DFT results

intact C–O bond near the interface between SiO₂ and 4H-SiC(11̄00), 0.4 Å into the amorphous SiO2 from interface 1, total charge 0, reaction: C-O + HF → C-F + H-O / r2SCAN + harmonic transition-state theory (remark: one path at one site in one model; may include a change elsewhere in the stack; only H's modes are counted, with one too many at the saddle; no tunnelling; not checked against measurements) / forward H/D kinetic isotope effect at 125 °C 1.0 / forward H/D kinetic isotope effect at 400 °C 1.0 / hydrogen-to-deuterium isotope effect on the backward reaction rate at 125 °C 1.2 / hydrogen-to-deuterium isotope effect on the backward reaction rate at 400 °C 1.1
an O vacancy near the interface of HfO2 on GaN(0001), 2.5 Å into the amorphous HfO2 from interface 1, the Ga face, (0001), of GaN against HfO2, total charge +1, reaction: H in the O vacancy → the vacancy + H on a nearby anion / r2SCAN + harmonic transition-state theory (remark: one path at one site in one model; only H's modes are counted; no tunnelling; not checked against measurements) / forward H/D kinetic isotope effect at 125 °C 2.2 / forward H/D kinetic isotope effect at 400 °C 1.7
Si dangling bond back-bonded to three Si atoms near the Al₂O₃/Si(001) interface, 0.9 Å into the Si from interface 1, the upper (001) face of Si against Al2O3, total charge -1, reaction: Si-H + H in a bond of the channel → bare Si + H2 / r2SCAN + harmonic transition-state theory (remark: one path at one site in one model; the bonds that change differ from those named; only H's modes are counted; no tunnelling; the same calculation in HSE06 missed its lab check) / forward H/D kinetic isotope effect at 125 °C 3.0 / forward H/D kinetic isotope effect at 400 °C 2.0
V_O defect in the interface region of HfO₂ on Ge(001), 0.4 Å into the amorphous HfO2 from interface 1, the upper (001) face of Ge against HfO2, total charge 0, reaction: the O vacancy + H2 → 2 H on its cations / r2SCAN + harmonic transition-state theory (remark: one path at one site in one model; the bonds that change differ from those named; only H's modes are counted; no tunnelling; not checked against measurements) / forward H/D kinetic isotope effect at 125 °C 1.9 / forward H/D kinetic isotope effect at 400 °C 1.7 / hydrogen-to-deuterium isotope effect on the backward reaction rate at 125 °C 1.4 / hydrogen-to-deuterium isotope effect on the backward reaction rate at 400 °C 1.3
OSi2≡Si• centre near the SiO₂ interface on Si(001) (model 3), 0.7 Å into the Si from interface 2, total charge -1, reaction: Si-H → H in one of that atom's back bonds / r2SCAN + harmonic transition-state theory (remark: one path at one site in one model; a carrier stays in the bands, so the reacting atoms have another charge; only H's modes are counted, with one too many at the saddle; no tunnelling; the same calculation in HSE06 missed its lab check) / forward H/D kinetic isotope effect at 125 °C 1.4 / forward H/D kinetic isotope effect at 400 °C 1.2
missing O atom near the interface of amorphous HfO₂ with amorphous SiO₂, atomistic model 2, 5.4 Å into the amorphous HfO2 from interface 1, total charge 0, reaction: among the atoms of the O vacancy + H2, a step that breaks Hf-H, Hf-H, Hf-H and Hf-O and forms Hf-H, Hf-H, Hf-O, Hf-H and Hf-O / r2SCAN + harmonic transition-state theory (remark: one path at one site in one model; a more direct path may be much lower; only H's modes are counted, with one too many at the saddle; no tunnelling; not checked against measurements) / forward H/D kinetic isotope effect at 125 °C 1.0 / forward H/D kinetic isotope effect at 400 °C 1.0 / hydrogen-to-deuterium isotope effect on the backward reaction rate at 125 °C 1.0 / hydrogen-to-deuterium isotope effect on the backward reaction rate at 400 °C 1.0
O monovacancy close to the am-Al₂O₃/beta-Ga₂O₃(2̄01) heterointerface, 1.0 Å into the amorphous Al2O3 from interface 2, total charge 0, reaction: the O vacancy + H2 → 2 H on its cations / r2SCAN + harmonic transition-state theory (remark: one path at one site in one model; only H's modes are counted, with one too many at the saddle; no tunnelling; not checked against measurements) / forward H/D kinetic isotope effect at 125 °C 2.6 / forward H/D kinetic isotope effect at 400 °C 1.9 / hydrogen-to-deuterium isotope effect on the backward reaction rate at 125 °C 1.7 / hydrogen-to-deuterium isotope effect on the backward reaction rate at 400 °C 1.3
O monovacancy close to the am-SiO₂/beta-Ga₂O₃(2̄01) heterointerface, 1.2 Å into the β-Ga2O3 from interface 2, total charge +1, reaction: H in the O vacancy → the vacancy + H on a nearby anion / r2SCAN + harmonic transition-state theory (remark: one path at one site in one model; may include a change elsewhere in the stack; only H's modes are counted; no tunnelling; not checked against measurements) / forward H/D kinetic isotope effect at 125 °C 2.1 / forward H/D kinetic isotope effect at 400 °C 1.7 / hydrogen-to-deuterium isotope effect on the backward reaction rate at 125 °C 3.4 / hydrogen-to-deuterium isotope effect on the backward reaction rate at 400 °C 2.1
SiO₂ on biaxially strained Si₀.₅Ge₀.₅(001) (in-plane lattice constant of Si), Si dangling bond (backed by two Si and one Ge, a model of the Pb1 centre) near the interface, 1.0 Å into the Si0.5Ge0.5 from interface 1, total charge 0, reaction: Si• + HF → Si-F + H / r2SCAN + harmonic transition-state theory (remark: one path at one site in one model; a route with other bond changes is lower; the released atom ends up bonded, not free; only H's modes are counted; no tunnelling; not checked against measurements) / forward H/D kinetic isotope effect at 125 °C 5.9 / forward H/D kinetic isotope effect at 400 °C 2.9 / hydrogen-to-deuterium isotope effect on the backward reaction rate at 125 °C 2.9 / hydrogen-to-deuterium isotope effect on the backward reaction rate at 400 °C 1.9
Si DB backed by three N atoms near the interface of Si₃N₄ with the polar faces of Al₀.₂₅Ga₀.₇₅N, 5.1 Å into the amorphous Si3N4 from interface 2, the N face, (000-1), of Al0.25Ga0.75N against Si3N4, total charge 0, reaction: Si-H → bare Si + H on a nearby anion / r2SCAN + harmonic transition-state theory (remark: one path at one site in one model; only H's modes are counted; no tunnelling; not checked against measurements) / forward H/D kinetic isotope effect at 125 °C 2.0 / forward H/D kinetic isotope effect at 400 °C 1.7 / hydrogen-to-deuterium isotope effect on the backward reaction rate at 125 °C 3.9 / hydrogen-to-deuterium isotope effect on the backward reaction rate at 400 °C 2.4